DFT results

When the F impurity in a Σ7 [-111](321) symmetric tilt boundary of FCC Ir (on Ir sites, solute coverage 3.62 atoms/nm²) is calculated with LAK + Landauer transport (remark: the same calculation in r2SCAN missed its lab check on pure metals' clean boundaries; the solute changed the boundary's structure; may not be converged), the ΔγGB (specific resistance change from the clean GB) is 0.114 fΩ m², the resistance–area product (RA) is 0.931 fΩ m², the average probability of electron reflection is 64.7 % and the Landauer conductance per unit area is 0.6957 ×10¹⁵ S/m².